First-principles data

| formula | symmetry | theory | formation energy [eV per atom] |
|---|---|---|---|
| cadmium tin nitride | I-42d, #122 | WC | 0.02 |